Simulation summary

formula & symmetry & system & functional & density of states within about 0.4 eV of the Fermi level [states/eV per atom] \\
\hline
Zr3Co2PdAl3 & P31m & neutral Al-on-Co antisite, 27-atom cell & v2-sregTM & 0.502 \\